Simulation summary

With r2SCAN+rVV10, we obtain for Tl3PbI5 (space group P212121) a Pb–I nearest-neighbor distance of 3.15 Å and a Tl–I nearest-neighbor distance of 3.41 Å.
With DFT-r2SCAN, we obtain for Np2MnIr3 (space group R-3m, no. 166) a Mn–Ir nearest-neighbor distance of 2.60 Å and a Np–Ir nearest-neighbor distance of 3.02 Å.
With DFT-r2SCAN, we obtain for Ca2NiIrSn4 (space group Amm2, no. 38) a Ni–Sn nearest-neighbor distance of 2.66 Å, an Ir–Sn nearest-neighbor distance of 2.73 Å, a Ca–Ni nearest-neighbor distance of 3.01 Å and a Ca–Ir nearest-neighbor distance of 3.03 Å.
With DFT-r2SCAN, we obtain for Mg3Zr5 (space group Pmm2) a d_NN(Mg–Mg) of 3.13 Å and a d_NN(Zr–Zr) of 3.13 Å.
Calculations on Ce4NpS10 (space group I4/m, no. 87) with DFT-r2SCAN yield a Np–S nearest-neighbor distance of 2.81 Å and a Ce–S nearest-neighbor distance of 2.84 Å.
With DFT-r2SCAN, we obtain for Y2FeCoSi2 (space group P-4m2, no. 115) a Co–Si nearest-neighbor distance of 2.34 Å, a Fe–Si nearest-neighbor distance of 2.34 Å and an Y–Fe nearest-neighbor distance of 2.90 Å.
With r2SCAN+rVV10, we obtain for K2LaBiS4 (space group P2/m, no. 10) a Bi–S nearest-neighbor distance of 2.85 Å, a La–S nearest-neighbor distance of 2.89 Å and a K–S nearest-neighbor distance of 3.18 Å.
With DFT-r2SCAN, we obtain for Dy3S2Cl5 (space group Pnma, no. 62) a Dy–Cl nearest-neighbor distance of 2.70 Å and a Dy–S nearest-neighbor distance of 2.71 Å.
With DFT-r2SCAN, we obtain for La8Ni2Ru (space group C2/m, no. 12) a La–Ni nearest-neighbor distance of 2.65 Å and a La–Ru nearest-neighbor distance of 2.75 Å.
With DFT-r2SCAN, we obtain for EuPdGe3 (space group I4mm) a Pd–Ge nearest-neighbor distance of 2.46 Å and a Eu–Ge nearest-neighbor distance of 3.30 Å.
With r2SCAN+U, we obtain for NiP2O7 (space group R-3, no. 148) a P–O nearest-neighbor distance of 1.53 Å and a Ni–O nearest-neighbor distance of 1.86 Å.
With DFT-r2SCAN, we obtain for RbPrBeF6 (space group P2_1/m, no. 11) a Be–F nearest-neighbor distance of 1.54 Å, a Pr–F nearest-neighbor distance of 2.38 Å and a Rb–F nearest-neighbor distance of 2.86 Å.
Calculations on C17H17ClN2O3 (space group P-1) with r2SCAN+rVV10 yield a H–N nearest-neighbor distance of 1.01 Å, a C–H nearest-neighbor distance of 1.08 Å, a C–N nearest-neighbor distance of 1.16 Å, a C–O nearest-neighbor distance of 1.22 Å, a d_NN(C–C) of 1.34 Å and a C–Cl nearest-neighbor distance of 1.81 Å.
With r2SCAN+rVV10, we obtain for Ba3Ge2P4 (space group C2/c, no. 15) a Ge–P nearest-neighbor distance of 2.26 Å and a Ba–P nearest-neighbor distance of 3.16 Å.
With DFT-r2SCAN, we obtain for LaBS3 (space group C2/m, no. 12) a B–S nearest-neighbor distance of 1.91 Å and a La–S nearest-neighbor distance of 2.96 Å.
With r2SCAN+rVV10, we obtain for RbNpS3 (space group Pm-3m, no. 221) a Np–S nearest-neighbor distance of 2.59 Å and a Rb–S nearest-neighbor distance of 3.66 Å.
With DFT-r2SCAN, we obtain for Mn2PdAl3 (space group P4/mmm, no. 123) a Mn–Al nearest-neighbor distance of 2.64 Å and a Pd–Al nearest-neighbor distance of 2.65 Å.
Calculations on ZrTiZnN (space group Cmcm, no. 63) with DFT-r2SCAN yield a Ti–N nearest-neighbor distance of 2.10 Å, a Zr–N nearest-neighbor distance of 2.25 Å and a d_NN(Zn–Zn) of 2.49 Å.
Calculations on Y2MgS4 (space group Cmc21) with DFT-r2SCAN yield a Mg–S nearest-neighbor distance of 2.54 Å and an Y–S nearest-neighbor distance of 2.70 Å.
With DFT-r2SCAN, we obtain for Ti4Pd5 (space group P63/mcm) a Ti–Pd nearest-neighbor distance of 2.57 Å, a d_NN(Pd–Pd) of 2.71 Å and a d_NN(Ti–Ti) of 2.71 Å.
With DFT-r2SCAN, we obtain for Sc2Fe3Ga4 (space group Fmmm) a d_NN(Fe–Fe) of 2.52 Å, a Fe–Ga nearest-neighbor distance of 2.54 Å and a Sc–Ga nearest-neighbor distance of 2.93 Å.
Calculations on Sc4RuIr3 (space group I4/mmm, no. 139) with DFT-r2SCAN yield a Sc–Ir nearest-neighbor distance of 2.77 Å and a Sc–Ru nearest-neighbor distance of 2.77 Å.
With DFT-r2SCAN, we obtain for Ta4NbRh5 (space group P4/mmm) a Ta–Rh nearest-neighbor distance of 2.76 Å and a Nb–Rh nearest-neighbor distance of 2.80 Å.
With r2SCAN+U, we obtain for Cu3TiO4 (space group C2/m, no. 12) a Cu–O nearest-neighbor distance of 1.84 Å and a Ti–O nearest-neighbor distance of 1.95 Å.
With DFT-r2SCAN, we obtain for La6AuZn (space group I4/mmm, no. 139) a La–Au nearest-neighbor distance of 3.26 Å, a La–Zn nearest-neighbor distance of 3.26 Å and a d_NN(La–La) of 3.64 Å.
Calculations on Nb3Mn8Zn (space group Cm, no. 8) with DFT-r2SCAN yield a d_NN(Mn–Mn) of 2.39 Å, a Nb–Mn nearest-neighbor distance of 2.78 Å and a Mn–Zn nearest-neighbor distance of 2.79 Å.
With DFT-r2SCAN, we obtain for PdAg2Au (space group P4/mmm) a d_NN(Ag–Ag) of 2.86 Å and a Pd–Au nearest-neighbor distance of 2.86 Å.
With DFT-r2SCAN, we obtain for Li3PuS3 (space group R-3, no. 148) a Li–S nearest-neighbor distance of 2.44 Å and a Pu–S nearest-neighbor distance of 2.80 Å.
Calculations on Ag8InSn2 (space group C2/m, no. 12) with DFT-r2SCAN yield a d_NN(Ag–Ag) of 2.73 Å, an Ag–In nearest-neighbor distance of 2.78 Å and an Ag–Sn nearest-neighbor distance of 2.81 Å.
With DFT-r2SCAN, we obtain for LiOsO4 (space group P2/c, no. 13) an Os–O nearest-neighbor distance of 1.75 Å and a Li–O nearest-neighbor distance of 2.10 Å.
Calculations on Zr6BI12 (space group R-3) with r2SCAN+rVV10 yield a Zr–B nearest-neighbor distance of 2.33 Å and a Zr–I nearest-neighbor distance of 2.88 Å.
Calculations on La2AuZn (space group Pmma, no. 51) with DFT-r2SCAN yield a La–Zn nearest-neighbor distance of 3.19 Å and a La–Au nearest-neighbor distance of 3.20 Å.